1. Ni-decorated (11-24)[1-100] symmetric tilt grain boundary in hcp Ru, number of solute atoms per unit GB area = 1.55 nm⁻²: r2SCAN (remark: this method missed its lab check) strongest-binding-site segregation energy, relative to the most stable site in bulk Ru (negative if bound) -0.37 eV